Calculated properties

Crystal	Case	Theory	Remark	Result
gadolinium-doped AlN, hexagonal BN-like polymorph with planarity enforced, 8.33% cation-site doping	on a wurtzite-phase (0001) template at +3% epitaxial strain, single quasirandom Al44Gd4N48 supercell	DFT-PBEsol	not checked against measurements	lattice constant a 3.271 Å; lattice constant c 4.382 Å
cubic rocksalt (B1) AlN with magnesium and zirconium substituting 4.17% and 4.17% of the cations, respectively	zero external stress, random alloy modelled by one Al44Mg2Zr2N48 SQS	DFT (LDA)	not checked against measurements	lattice constant a 4.056 Å